First-principles data

a-InGaZnO4 (cooling rate 3 K/ps), Zn atom (neighbours O at 1.92, 1.99, 2.01 and 2.25 Å; nearest metal Zn at 3.04 Å; 3.04 Å from the defect) at an O vacancy (charge +2; the missing O was bonded to 1 In, 1 Ga and 2 Zn; nearest metals Zn at 1.8 Å, Zn at 1.8 Å, Ga at 2.7 Å, In at 3.0 Å and Zn at 3.0 Å) | DFT-r2SCAN (remark: not checked against measurements; a learned potential made the glass; includes a lasting rearrangement of the glass; without the cell's charged background, about 0.2 eV higher per unit of positive charge; with the core hole its sign may differ) | initial-state Zn 1s binding-energy shift (relative to its element's mean in the defect-free film): 0.73 eV | initial-state Zn 1s binding-energy shift (relative to the same atom without the defect): 0.54 eV